DFT results

Task: estimate the r²SCAN+rVV10 result for a surface W atom (bonded to H and 10 W, and to B of the adsorbate; 0.1 Å above the adsorbate-free surface's top heavy atom; one of 2 alike) beside intact adsorbed B2H6 on bare W(110) (coverage 0.88 per nm²) (remark: partly dissociated, with a bond stretched by over 18%; at best metastable, as a reacted form is lower).
Answer: bond length W-H 1.79 Å, shortest bond length W-W 2.72 Å, longest bond length W-W 3.18 Å and bond length W-B (to the adsorbate) 2.32 Å